Simulation summary

Calculations on aqueous F⁻ association ([CoF2(H2O)4] + F⁻ = [CoF3(H2O)2]⁻ + 2 H2O) with ωB97M-V/C-PCM//B3LYP-D4 with no outer waters (remark: the same calculation in ωB97M-V/SMD missed its lab check) yield a log₁₀ K_bind (25 °C) of 10.1. Calculations on the surface reaction AlH(CH3CH(CH3)O)(ads) → AlH(ads) + CH3CH(CH3)O(ads) on Al3Ti(110) with Al termination with harmonic transition-state theory on r2SCAN+rVV10//rev-vdW-DF2 (remark: the same calculation in rev-vdW-DF2 missed its lab check on barriers; the saddle has no imaginary mode on a rigid slab) yield a log10(k_f/s⁻¹) at 200 °C of 6.4, a log10(k_f/s⁻¹) at 300 °C of 7.5, a log10(k_f/s⁻¹) at 400 °C of 8.2 and a log10 of the site-normalized backward rate constant in s⁻¹ at unit coverages, 300 °C of 10.8. Calculations on a pair of neutral As and Rh atoms in vacuum (lowest electronic state found, classical scattering, repulsive part of the potential, vs. center-of-mass energy) with scalar-relativistic ωB97M-V (remark: not checked against measurements) yield a momentum-transfer cross section at 100 eV of 4.37 Å², a momentum-transfer cross section at 300 eV of 2.85 Å², a momentum-transfer cross section at 1000 eV of 1.55 Å² and a momentum-transfer cross section at 3000 eV of 0.824 Å². With DFT (r2SCAN), we obtain for an O atom (bonded to 1 In, 1 Ga and 2 Zn; 2.73 Å from the defect) at an O vacancy holding two H (charge 0; as two H on metals; the missing O was bonded to 3 In and 1 Zn; nearest metals Zn at 1.9 Å, In at 2.2 Å, In at 2.2 Å, In at 2.3 Å and Ga at 3.1 Å) in a-InGaZnO4 (cooling rate 3 K/ps) (remark: not checked against measurements; a learned potential made the glass; with the core hole its sign may differ) an initial-state O 1s core-level shift (CLS) from the mean O binding energy in the defect-free film of 0.73 eV and an initial-state O 1s core-level binding energy shift relative to the same atom in the defect-free structure of 0.29 eV. Calculations on the reaction AlCH3(g) + H* → AlH(CH3)* (insertion in a surface bond) at a surface C atom on H-terminated 4H-SiC(000-1) (surface supercell of 0.98 nm²) with ωB97M-V//r2SCAN+rVV10 with a CCSD(T) cluster correction (remark: not checked against measurements) yield an E_a (relative to the adsorbed state) of 1.97 eV, a saddle-point energy relative to the separated reactants of 1.69 eV, an energy barrier of the reverse step of 3.40 eV and a max(E_j − E_i) over all states i and later states j of the reaction path of 1.97 eV. Calculations on tris(acetylacetonato)ruthenium adsorbed on AlN(0001) with 75% of the surface Al atoms bearing NH2 and 25% bearing NH3 (supercell area of 1.00 nm²) with rev-vdW-DF2//r2SCAN+rVV10 (remark: not checked against measurements; crowded by its periodic images; the polar slab has an unscreened field) yield an energy change on adsorption of the intact molecule (negative if bound) of -0.75 eV. Calculations on the reaction N-H* + MoO2(acac)2 → N-MoO2(acac)* + Hacac (MoO2(acac)2 = bis(acetylacetonato)dioxomolybdenum) at a full inhibitor layer of acetylacetone (enol) (bound by Hacac + NH2* → C5H7O2* + NH3; 3.4 per nm²), less one molecule per cell, on amorphous Si3N4 with 4.3 NH2 and 4.3 NH per nm² (1.16 nm² cell) with rev-vdW-DF2//r2SCAN+rVV10 (remark: not checked against measurements; crowded by its periodic images; its edge-sharing tetrahedra may be unusually reactive; one patch of a glass that a learned potential made; the slab has a lower form) yield an activation energy E_a referenced to the adsorbed state of 2.17 eV. Calculations on the reaction Ru(O)H2(g) + e⁻ → RuH2(g) + O⁻(g) with PBE0-D3(BJ)//ωB97X-D3(BJ) (remark: not checked against measurements) yield a 0 K thermochemical threshold energy of 3.57 eV. Calculations on H trapped at a vacancy of C in TaC (Fm-3m) (hydrogen absorbed from gaseous H2 at a site bordered by 6 Ta, counting the cost of creating the vacancy by moving one C to its elemental phase) with DFT (r2SCAN) (remark: not checked against measurements) yield a solution energy without ZPE correction of 0.72 eV and a zero-point-corrected energy of solution ΔE_sol of 0.69 eV. Calculations on a complex of the nitrogen self-interstitial and a substitutional aluminum impurity at the gallium site in GaN (charge +1, spin 1, about Cs symmetry, nucleus: Ga with 4 N at 1.96 Å, 2.92 Å from the atom with the most spin) with r2SCAN on HSE06 geometries (remark: the isotropic part lacks core polarization; in a test radical the isotropic part was over 25% off the all-electron value) yield an isotropic hyperfine parameter a(⁶⁹Ga) of -7.97 MHz and an anisotropic part (A∥ − a_iso)/2 of the ⁶⁹Ga hyperfine interaction of 0.62 MHz. With transition-state theory on rev-vdW-DF2//r2SCAN+rVV10 (no better than guessing on published processes), we obtain for the initial uptake of MoOF4 after the inhibitor aniline (100 Pa; a layer with a one-molecule gap in each cell wherever it stays) on W(110) (bare) against a-Si3N4 terminated by NH2 at 4.3 per nm² and NH at 4.3 per nm² (gas-phase precursor at a pressure of 10 Pa) (remark: this method missed its lab check on sticking probabilities; first steps on ideal surfaces, not a film's selectivity; one patch of a glass that a learned potential made; the slab has a lower form; this approach missed its lab check on selectivity; uptake on W(110) may be too high) a log10 of the W(110)/Si3N4 uptake rate ratio at 250 °C of 0.0, a log10 of the W(110)/Si3N4 uptake rate ratio at 400 °C of 0.1 and a log10 of the W(110)/Si3N4 uptake rate ratio at 550 °C of 0.2. Calculations on an In atom (bonded to 5 O; to 6 O without the defect; 2.10 Å from the defect) at an O vacancy holding one H (charge -1; as H on metal; the missing O was bonded to 3 In and 1 Zn; nearest metals In at 1.7 Å, In at 2.1 Å, In at 2.5 Å, In at 2.7 Å and Zn at 3.7 Å) in amorphous In-Ga-Zn oxide (In:Ga:Zn = 3:1:2) with LAK on r2SCAN geometries (remark: such values missed their lab check, which had only other elements; a learned potential made the glass; it may ionize in a larger cell; metals trap two of the electrons, and in HSE06 such forms are almost never as stable as charge +1; the sign means little, as η is near 1) yield a ¹¹⁵In quadrupolar coupling constant C_Q of 195 MHz. Calculations on the aqueous [Cd(NO3)(H2O)5]⁺ ion (distorted pentagonal bipyramidal, singlet, ligand bound by 2 O; ligand, in any protonation state: nitrate) with B3LYP-D4/C-PCM with no outer waters yield a shortest bond length d(Cd–O) between the Cd centre and the ligand of 2.491 Å, a longest bond length from Cd to the ligand's O of 2.518 Å, a length of the shortest Cd–OH₂ bond of 2.325 Å and a longest Cd–O(H2O) bond of 2.375 Å. Calculations on a pair of neutral Fe and Xe atoms in vacuum (lowest-energy electronic solution found, head-on encounter, energy as E_CM) with scalar-relativistic ωB97M-V (remark: not checked against measurements) yield a distance of closest approach at 1000 eV of 0.623 Å and a distance of closest approach at 3000 eV of 0.4475 Å. Calculations on the cleavage of the Si–O bond by H2O2 (O–O bond retained) in water for the Si(OSiH3)2F-OSiH3 cluster model of SiO2 (with 3 extra explicit water molecules and 1 M etchant, via an associative route) with ωB97M-V/SMD//B3LYP-D4 (remark: this method missed its lab check; the change with temperature is unreliable) yield a Gibbs free energy barrier at 80 °C (largest rise from the reactants or any preceding minimum) of 91.8 kJ/mol and a decadic logarithm of the Eyring–Polanyi rate per bond in s⁻¹ at 80 °C with etchant at 1 mol dm⁻³ of -0.7. Calculations on Te on Mo's site at the top of the slip by 1/2[1-11] on (110) in Mo (Im-3m) with RPBE on r2SCAN geometries (remark: not checked against measurements; the reference site may not be converged) yield a segregation energy at the site closest to the fault plane (negative = bound) of -0.972 eV. Calculations on the reaction SnH4(g) + H* → SnH3* + H2(g) (exchange with a surface group; the two bonds swap partners) at a surface Ge atom on H-covered Ge(111) (1.25 nm² cell) with transition-state theory on HSE06-D3(BJ)//r2SCAN+rVV10 (remark: not checked against measurements) yield a log rate (base 10, s⁻¹ per free site) with the gas at 1 Torr as the initial state, at 300 °C of -9.4, a log rate (base 10, s⁻¹ per free site) with the gas at 1 Torr as the initial state, at 400 °C of -7.5, a log rate (base 10, s⁻¹ per free site) with the gas at 1 Torr as the initial state, at 500 °C of -6.0, a log10(k/s⁻¹) from the adsorbed state at 300 °C of -2.1, a log10(k/s⁻¹) from the adsorbed state at 400 °C of 0.0 and a log10(k/s⁻¹) from the adsorbed state at 500 °C of 1.6. Calculations on the band of the symmetric Ge-H stretch of GeH3 bonded to Si (one mode per cell) at the reacting site before the step GeH3* → GeH* + H2(g) (at two bonded surface atoms (Si-GeH3 and Si-H)) on (110)-oriented silicon with hydrogen surface termination outside the reaction site (simulation cell of 1.3 nm²) with rev-vdW-DF2 (remark: not checked against measurements) yield an out-of-plane IR intensity per cell of 42 km/mol. Calculations on a substitutional chromium impurity at the gallium site in β-Ga2O3 (octahedral Ga position, charge q = 0, spin moment 3 μ_B, defect density 1e20 cm⁻³, isotropic average) with PBEsol (partly with r2SCAN force constants) + T-matrix and Boltzmann transport (remark: the same calculation in r2SCAN missed its lab check; leaves out scattering by the defect's spin or reorientation; probably a little high, from the phonon mesh) yield a lattice thermal conductivity suppression (1 − κ_L/κ_L,0) at room temperature of 2.6 % and an extra thermal resistivity at room temperature of 1.6 m K/kW. Calculations on the unimolecular decomposition TeCl(SH)⁻ → SH + TeCl⁻ in vacuum with ωB97M-V//ωB97X-D3(BJ) (remark: not checked against measurements) yield a D(0 K) of 1.87 eV. Calculations on the reaction NH3* + Cl* → NH2* + HCl* on Si-terminated PtSi(011) (axes b < a < c) with optB88-vdW//rev-vdW-DF2 (remark: the same calculation in rev-vdW-DF2 missed its lab check) yield an activation energy relative to the separately adsorbed reactants of 1.30 eV. With RPBE ΔSCF on r2SCAN+rVV10 geometries, we obtain for a C atom (bonded to H, 2 C and Mn; C-C 1.42 to 1.43 Å, C-Mn 2.14 Å; one of 2 alike) of gaseous tricarbonyl(methylcyclopentadienyl)manganese (Mn(MeCp)(CO)3) (isolated molecular species) (remark: its lab check passed, but lacked some of these elements) a C 1s binding energy (referenced to the vacuum level, calibrated to one measured line) of 290.65 eV and a C 1s core-level shift with respect to C bound to 4 H atoms in gaseous CH4 of -0.19 eV. Calculations on the 180° ferroelectric domain wall parallel to (100) in the polar orthorhombic (Pca2_1) phase of ZrO2 (at -3% equibiaxial strain across the polar axis, tetragonal pattern retained and polar layers in register) with LDA on r2SCAN+rVV10 geometries (remark: not checked against measurements) yield a domain wall formation energy per unit area of 233.3 mJ/m² and a domain-wall migration barrier for a one-step shift of the whole wall, with O staying in its cation tetrahedron of 44.6 mJ/m². Calculations on the reaction MoCl5 → MoCl4* + Cl* at a full inhibitor layer of 1,3-diisopropylimidazol-2-ylidene (bound by IiPr → IiPr*; 0.9 per nm²) on amorphous Al2O3 with 7.2 OH per 100 Å² of surface (1.11 nm² periodic slab, gas held at 10 Pa) with transition-state theory on optB88-vdW//r2SCAN+rVV10 (remark: not checked against measurements; a product has no bond to the surface, and might desorb; a surface atom is drawn up, over an unknown barrier; from a constrained structure, not a true saddle; one patch of a glass that a learned potential made; the product can fall back, so it assumes a further step that takes 1 s; the slab has a lower form; with estimated vibrations) yield a lg(r_net / s⁻¹) per site, competing pathways excluded, T = 250 °C of 1.0, a lg(r_net / s⁻¹) per site, competing pathways excluded, T = 400 °C of 1.5 and a lg(r_net / s⁻¹) per site, competing pathways excluded, T = 550 °C of -0.8.